Computed values

With r2SCAN, we obtain for P at the Σ11 (332)[1-10] symmetric tilt grain boundary in bcc Mo (one segregated atom for every 0.93 nm² of boundary) (remark: only its sign was checked against measurements) a Rice-Wang change in the work of separation per solute atom (negative if embrittling) (solute at its most stable site on either fracture surface) of -1.28 eV and a change in the work of separation per area (solute at its most stable site on either fracture surface) of -0.22 J/m². With PBEsol, we obtain for B substituting for Si at the coincidence interface of B20 CoSi(001) with Ta-terminated WC-type TaN(0001) (one solute atom per 1.54 nm², matched at 8:21 surface cells, rotated by 0°, TaN strained by -0.5% and -1.5%) (remark: the same calculation in r2SCAN missed its lab check; an idealized interface, with no sites tried inside the TaN; the interface was relaxed in a higher electronic state; the conductor would break within itself first) a Rice-Wang change in the work of separation per solute atom (negative if embrittling) (solute on the CoSi fracture surface) of 1.25 eV. Calculations on O at the Σ17 (410)[001] symmetric tilt grain boundary in fcc Cu (one solute atom per 0.79 nm²) with RPBE (remark: only its sign in r2SCAN was checked against measurements) yield a Rice-Wang change in the work of separation per solute atom (negative if embrittling) (solute at its most stable site on either fracture surface) of -0.91 eV. With PBEsol, we obtain for Ag at the coincidence interface of Ru(0001) with β-Si3N4(0001) (1.58 nm² of interface per solute atom, surface cell ratio 25:3, relative rotation 30°, residual Si3N4 strain 2.6% / 2.6%) (remark: the same calculation in r2SCAN missed its lab check; an idealized interface, with no sites tried inside the Si3N4) a Rice-Wang change in the work of separation per solute atom (negative if embrittling) (solute on the Ru fracture surface) of -0.32 eV. With r2SCAN, we obtain for Cr segregated at the Σ7 (21-30)[0001] symmetric tilt grain boundary in hcp Ru (one segregated atom for every 0.61 nm² of boundary) (remark: only its sign was checked against measurements; the host has moments that may be an artifact) a Rice-Wang change in the work of separation per solute atom (negative if embrittling) (solute left where the cleavage finds it) of -0.14 eV and a change in the work of separation per area (solute left where the cleavage finds it) of -0.04 J/m². Calculations on niobium segregated at the Mo(110)∥TiN(001) coincidence interface (0.84 nm² of interface per solute atom, surface cell ratio 12:10, relative rotation 26.2°, residual TiN strain -1.9% / -4.1%) with r2SCAN (remark: this method missed its lab check; an idealized interface, with no sites tried inside the TiN; may not be fully relaxed; the fracture surfaces are metastable) yield a Rice-Wang change in the work of separation per solute atom (negative if embrittling) (solute on the TiN fracture surface) of 4.51 eV and a change in the work of separation per area (solute on the TiN fracture surface) of 0.86 J/m². With PBEsol, we obtain for B at the Σ5 (001) twist GB in fcc Ir (one segregated atom for every 0.74 nm² of boundary) (remark: only its sign in r2SCAN was checked against measurements) a Rice-Wang change in the work of separation per solute atom (negative if embrittling) (solute at its most stable site on either fracture surface) of -0.99 eV. With RPBE, we obtain for F at the Σ3 (112)[1-10] symmetric tilt grain boundary in fcc Rh (one solute atom per 0.71 nm²) (remark: only its sign in r2SCAN was checked against measurements) a Rice-Wang change in the work of separation per solute atom (negative if embrittling) (solute left where the cleavage finds it) of -1.78 eV. With PBEsol, we obtain for Ni-site W at the [1-10] symmetric tilt Σ3 (112) grain boundary in CsCl-type NiAl (one segregated atom for every 0.80 nm² of boundary) (remark: not checked against measurements) a Rice-Wang change in the work of separation per solute atom (negative if embrittling) (solute at its most stable site on either fracture surface) of 0.10 eV. Calculations on interstitial B at the Σ9 (221)[1-10] STGB in RuAl (CsCl type) (one segregated atom for every 0.80 nm² of boundary) with PBEsol (remark: not checked against measurements) yield a Rice-Wang change in the work of separation per solute atom (negative if embrittling) (solute at its most stable site on either fracture surface) of -0.32 eV. Calculations on substitutional S on the Si sublattice at the Σ5 (210)/[001] STGB in fluorite NiSi2 (one segregated atom for every 1.30 nm² of boundary) with RPBE (remark: not checked against measurements; the cut leaves faces that lie above the crystal's plain ones) yield a Rice-Wang change in the work of separation per solute atom (negative if embrittling) (solute at its most stable site on either fracture surface) of -1.61 eV. Calculations on B at the Ru(0001)/TiN(111) coincidence interface with N-terminated TiN (1.01 nm² of interface per solute atom, surface cell ratio 16:13, relative rotation 13.9°, residual TiN strain 0.3% / 0.3%) with r2SCAN (remark: this method missed its lab check; an idealized interface, with no sites tried inside the TiN) yield a Rice-Wang change in the work of separation per solute atom (negative if embrittling) (solute on the TiN fracture surface) of -2.04 eV and a change in the work of separation per area (solute on the TiN fracture surface) of -0.32 J/m². With PBEsol, we obtain for Mn at the coincidence interface of Cu(111) with Ti-terminated TiN(111) (one solute atom per 0.66 nm², matched at 4:3 surface cells, rotated by 30°, TiN strained by -2.4% and -2.4%) (remark: the same calculation in r2SCAN missed its lab check; an idealized interface, with no sites tried inside the TiN; the conductor would break within itself first) a Rice-Wang change in the work of separation per solute atom (negative if embrittling) (solute on the Cu fracture surface) of 0.08 eV. With PBEsol, we obtain for ruthenium at the coincidence-lattice interface of copper (111) with the nitrogen-terminated (0001) face of WC-type TaN (0.66 nm² of interface per solute atom, surface cell ratio 4:3, relative rotation 30°, residual TaN strain -0.6% / -0.6%) (remark: the same calculation in r2SCAN missed its lab check; an idealized interface, with no sites tried inside the TaN; the fracture surfaces are metastable) a Rice-Wang change in the work of separation per solute atom (negative if embrittling) (solute on the TaN fracture surface) of 0.06 eV.